a free-standing (100) film of 8 cation layers cut from tetragonal (P42/nmc) HfO2 (indexed on a 3.6 × 3.6 × 5.2 Å cell, with 2 H2O taken up on each face per 37 Å² cell) was studied in r2SCAN+rVV10 (remark: this method missed its lab check), where its surface formation energy (mean of both faces, relative to the crystal and free H2O at 0 K) equals 0.28 J/m².